Computed values

## BaAu6Si8 (space group R-3)
GGA-PBEsol results
D(E) averaged from about 0.4 eV below to about 0.4 eV above EF: 0.350 states/eV per atom

## Ca4PbTe5 (space group I4/mmm)
LDA results
remark: doubtful: it includes the strain energy of another functional's geometry
E_f: -1.45 eV per atom

## Au3Ag2In (space group P-6m2), neutral In-on-Ag antisite, 24-atom cell, from the pure elements
MS-PBEl results
remark: doubtful: it includes the strain energy of another functional's geometry
formation energy E_f: -0.25 eV

## Ti2RuPt5 (space group Pbam), neutral Ti vacancy (V(Ti)), 32-atom supercell
GGA-PBEsol results
D(E) averaged from about 0.4 eV below to about 0.4 eV above EF: 0.635 states/eV per atom

## AuSnBi (space group R3)
MACE-MPA-0 (machine-learned potential) results
E_f: -0.05 eV per atom

## Cs2CuAs (space group Cmcm)
SCAN results
electron band mass: 0.44 m_e

## RuGeSi (space group P4/nmm)
BLYP results
lowest optical phonon frequency at Γ (imaginary shown as negative): 84.34 cm⁻¹

## IrIn(010) surface (space group C2/m), t_film = 6.7 Å
HSE results
calculated band gap Eg: 0.00 eV